Calculated properties

Formula  Space group  System  Method  Remark  Result
monoclinic As2Se3  P21/c  interstitial C, with the pure elements as reservoirs  r2SCAN+rVV10 with HSE06 band edges  a lower state may be missing; not checked against measurements  formation energy with Fermi level in mid gap 2.98 eV; most stable charge with Fermi level in mid gap 0.00 e
monoclinic HZO  P2_1  antimony-for-zirconium substitution, an ordered alloy, with the pure elements as reservoirs  r2SCAN with HSE06 band edges  not checked against measurements  formation energy with Fermi level in mid gap 7.46 eV; most stable charge with Fermi level in mid gap 1 e
4H-silicon carbide  -  tellurium-for-carbon substitution, on the 2a site with 4 Si neighbours at a mean 1.89 Å, with the pure elements as reservoirs  r2SCAN with HSE06 band edges  a lower state may be missing; not converged with the cell's size; not checked against measurements  formation energy with Fermi level in mid gap 6.86 eV; most stable charge with Fermi level in mid gap 2 e
CuAu-ordered GaAlAs2  -  phosphorus-for-gallium substitution, an ordered alloy, with the pure elements as reservoirs  r2SCAN with HSE06 band edges  not checked against measurements  formation energy with Fermi level in mid gap 2.72 eV; most stable charge with Fermi level in mid gap 1 e
ceria (CeO2)  -  arsenic-for-cerium substitution, with the pure elements as reservoirs  HSE  a hybrid suits this metal reservoir poorly; not checked against measurements  formation energy with Fermi level in mid gap 7.77 eV; most stable charge with Fermi level in mid gap 1 e; formation energy with Fermi level at valence band top (charge +1) 5.96 eV; formation energy with Fermi level at valence band top (charge 0) 8.92 eV
magnesium oxide  -  barium-for-magnesium substitution, with the pure elements as reservoirs  rev-vdW-DF2 with HSE06 band edges  not converged with the cell's size; not checked against measurements  formation energy with Fermi level in mid gap 5.70 eV; most stable charge with Fermi level in mid gap 0.00 e
α-quartz silica  -  arsenic-for-oxygen substitution, with the pure elements as reservoirs  HSE  not checked against measurements  formation energy with Fermi level in mid gap 7.17 eV; most stable charge with Fermi level in mid gap 0.00 e; formation energy with Fermi level at valence band top (charge +4) 0.67 eV; formation energy with Fermi level at valence band top (charge +3) 1.18 eV; formation energy with Fermi level at valence band top (charge +2) 2.42 eV; formation energy with Fermi level at valence band top (charge +1) 4.62 eV
cubic perovskite strontium titanate  -  antimony-for-strontium substitution, with the pure elements as reservoirs  r2SCAN with HSE06 band edges  not checked against measurements  formation energy with Fermi level in mid gap 4.56 eV; most stable charge with Fermi level in mid gap 1 e